Computed values

GeSeSn in P4/nmm, tetragonal by PBEsol → near-Fermi-level density of states (DOS, window half-width ≈ 0.2 eV) 0.319 states/eV per atom
Co5Ni in Cmmm, orthorhombic by r2SCAN → cell length a 3.510 Å, cell length b 10.48 Å, cell parameter along the c axis 3.514 Å, ρ 9.080 g/cm³, mean nearest-neighbor separation 2.474 Å, shortest center-to-vertex distance in the Co coordination polyhedron 2.474 Å